DFT results

formula  theory  remark  result
CaZnF4(001) (I4_1/a) on Sr3BiN(100) (Pm-3m)  r2SCAN+rVV10  -  ideal work of separation 1.32 J m⁻²; minimum distance across the interface d_min 1.85 Å; interface dipole barrier 0.817 eV
RuB2(100) (Pmmn) on TiS2(0001) (P-3m1)  r2SCAN+rVV10  this method failed a lab check: work of separation  ideal work of separation 1.44 J m⁻²